Calculated properties

crystal, symmetry, case, method, remark, result
ditantalum nitride, P3̄1m, "Sᵢ diffusion, resting state: S_N + kicked-out N", RPBE on rescaled r2SCAN geometries, "not checked against measurements; the lowest interstitial has a host atom off its site, which may take a high barrier to reach; in the undisturbed crystal it would dissolve less, bind to vacancies more strongly and perhaps move faster; reaching this path from the most stable site may cost more", 3D migration energy barrier Em without zero-point correction 2.85 eV; activation energy for three-dimensional migration including r2SCAN zero-point energy 2.84 eV
reaction Si3H8* → SiH3SiH2* + SiH3* on Ni-terminated δ-Ni2Si(100) (axes b < a < c) precovered with 5.7 Cl per nm², -, cell cross-section 1.05 nm^2, rev-vdW-DF2, "this method missed its lab check on clean surfaces' barriers; only an estimate, as no saddle converged", ETS − E(gas-phase reactant) -0.78 eV
HfS2 (P-3m1) with Br on 2.08% of the S sites (6.2×10²⁰ cm⁻³), -, "bulk layered crystal, periodic array of neutral dopants, at the undoped r2SCAN+rVV10 lattice", r2SCAN on r2SCAN+rVV10 geometries, the same calculation in HSE06 missed its lab check, spin-orbit correction to the optical effective mass m*_opt in a rigid-band model of the pristine host at equal electron density 0.0 %
a-SiO₂ (4.1 OH/nm²), -, "reaction O-H* + Si2Cl6 → O-SiCl3* + SiHCl3 (first ligand exchange; SiCl3 = trichlorosilyl), slab area 1.45 nm² per cell", transition-state theory on r2SCAN+rVV10, this method missed its lab check on barriers; a lower path may exist; one patch of a glass that a learned potential made, log_10 k(300 °C) for barrier crossing by the adsorbed reactant (k in s⁻¹) -2.1; log_10 k(400 °C) for barrier crossing by the adsorbed reactant (k in s⁻¹) -0.1
amorphous phase of InGaZnO₄, -, "reaction In-O + H2 → In-H + H-O of one molecule with one In-O bond, for one 2.09 Å bond chosen for a low-energy transition state, attacked In bonded to 5 O, leaving O bonded to 1 Zn and 2 In at 93° and 132° to that bond", r2SCAN+rVV10, this method missed its lab check on reaction energies; a learned potential made the glass; other bonds change too; the search is unsure in glasses with a metal; reducing the cations instead may be far more favourable; includes a lasting rearrangement of the glass, "ΔE_rxn (vs. free molecule + empty glass, negative = favourable) 0.10 eV"
aluminum nitride, -, "nearest-neighbor Ca_Al–O_N pair, charge +1, spin 1/2, about C1 symmetry, nucleus: Al with 4 N at 1.86 to 1.91 Å, 1.91 Å from the atom with the most spin", HSE06, -, quadrupole coupling constant CQ(²⁷Al) 6.89 MHz; asymmetry of the EFG tensor 0.54; Voronoi atomic spin population ρ -0.004 electrons; s-orbital spin population in the atom's PAW sphere -0.003 electrons; p-projected spin magnetization within the atom's PAW sphere -0.006 electrons; d-orbital spin population in the atom's PAW sphere 0.003 electrons
O interstitial near the amorphous Al₂O₃/amorphous In₃GaZn₂O₈ interface, -, "a-Al₂O₃, 2.9 Å from interface 2, neighbours 2 Al + 1 In at q = +2, 2 Al + 1 Zn at q = -2", HSE06, one site in one model; its depth differs with its charge, "spin-only total magnetic moment of the supercell, charge state -1 1 μB; shortest bond length of the O atom, to Al, charge state -1 1.805 Å; intrinsic atomic orbital charge, O atom, q = -1 -0.79 e; highest Hirshfeld atomic spin density, on O, q = -1 0.66 μB"
amorphous In-Ga-Zn oxide (In:Ga:Zn = 1:3:2), -, "Zn atom (bonded to 5 O at 1.94 to 2.35 Å), defect-free, quenched sample 6", HSE06 on r2SCAN geometries, such values missed their lab check; a learned potential made the glass, C_Q(⁶⁷Zn) -9.3 MHz